PBEsol predicts that rhombohedral Rh₃Ti₂Y₂ (R-3m) (in the Y₂Hf₂Rh₃ lattice) has an average DOS within approximately ±0.2 eV of the Fermi level of 0.754 states/eV per atom.
mBEEF gives tetragonal Ru₅Ir₄ (I4/mmm) an average DOS within approximately ±0.2 eV of the Fermi level of 0.970 states/eV per atom.
BEEF-vdW predicts that Ba2RuHgN (P4/mmm) has an average DOS within approximately ±0.2 eV of the Fermi level of 0.561 states/eV per atom.
LDA predicts that hexagonal Ta₂SiC (P6₃/mmc) (in the Zr₂SiC lattice) has an average DOS within approximately ±0.2 eV of the Fermi level of 0.419 states/eV per atom.
MGGAC gives Mo6SnPb (Pm-3) an average DOS within approximately ±0.2 eV of the Fermi level of 0.552 states/eV per atom.
SCAN+rVV10 predicts that A15 Nb has an average DOS within approximately ±0.2 eV of the Fermi level of 1.367 states/eV per atom.
LDA gives orthorhombic InNbHf₂ (Cmcm) an average DOS within approximately ±0.2 eV of the Fermi level of 0.923 states/eV per atom.
BEEF-vdW predicts that orthorhombic CoTa (Pnma) has an average DOS within approximately ±0.2 eV of the Fermi level of 0.717 states/eV per atom.
PBEsol gives hexagonal GaMo₂C (P-6m2) (sheared by +0.75% between the [1-100] and [11-20] axes) (remark: doubtful: the average over energy may be far from the value at the Fermi level itself, and can even change the other way) an average DOS within approximately ±0.2 eV of the Fermi level of 0.561 states/eV per atom.
WC gives tetragonal PdTi (P4/nmm) (in the TiAg lattice) an average DOS within approximately ±0.2 eV of the Fermi level of 1.139 states/eV per atom and a Fermi-surface average of v_F of 2.335 10⁵ m/s.
PBEsol predicts that rhombohedral CoFe₃Nb₂ (R-3m) has an average DOS within approximately ±0.2 eV of the Fermi level of 1.276 states/eV per atom, a degree of spin polarisation around E_F of 2.52 % and a max. atomic spin moment m_s of 1.172 μ_B.
rMS-RPBEl predicts that cubic CuPt₇ (Fm-3m) ((001) in-plane biaxial strain of +3%, no out-of-plane cell relaxation) has an average DOS within approximately ±0.2 eV of the Fermi level of 1.328 states/eV per atom.
PBEsol predicts that FePt2Ni (I4/mmm) has an average DOS within approximately ±0.2 eV of the Fermi level of 1.023 states/eV per atom, a Fermi-surface average of v_F of 3.003 10⁵ m/s, a degree of spin polarisation around E_F of -32.42 % and a max. atomic spin moment m_s of 2.998 μ_B.
MS-B86bl gives orthorhombic Cu₂AgRh (Pmm2) an average DOS within approximately ±0.2 eV of the Fermi level of 0.715 states/eV per atom.
PBEsol gives rhombohedral ZnRh₄Sc₂Ge (R-3m) an average DOS within approximately ±0.2 eV of the Fermi level of 0.144 states/eV per atom, a Voigt–Reuss–Hill shear modulus of 83.93 GPa, a Hill Young's modulus E_H of 218.6 GPa, an elastic stiffness coefficient c11 of 300.4 GPa, an elastic stiffness coefficient c12 of 129.7 GPa and an elastic stiffness coefficient c13 of 122.5 GPa.
r²SCAN+SOC predicts that orthorhombic Ga₂AuBa (Cmcm) (in the BaCuGa₂ lattice) has an average DOS within approximately ±0.2 eV of the Fermi level of 0.380 states/eV per atom.